Crystal & Symmetry & Case & Theory & Substitution energy E$_{sub}$ [eV] \\
\hline
TiTaNb$_2$N$_4$ & P3m1, No. 156 & Bi replacing Ta, substituted fraction x = 1/4 & PET-MAD-S 1.6 (machine-learned potential) & 7.2 \\
MgO (magnesium oxide) & I4/mmm, No. 139 & N replacing O, biaxial ε$_∥$ = +0.8% on (001), doping level 1/27 & PBE & 6.0 \\